Computed values

Crystal; Symmetry; Case; Functional; Remark; Isotropic ⁴⁵Sc hyperfine coupling a [MHz]; Axial ⁴⁵Sc hyperfine coupling b (A∥ = a + 2b) [MHz]
wurtzite GaN; P63mc; Mn on Ga's site next to Sc on Ga's site, charge -1, spin 5/2, about Cs symmetry, nucleus: Sc with 4 N at 2.02 to 2.07 Å, part of the defect, 3.2 Å from the atom with the most spin; HSE06 hybrid DFT; transition-metal guests' couplings missed their lab check; 0.18; 0.47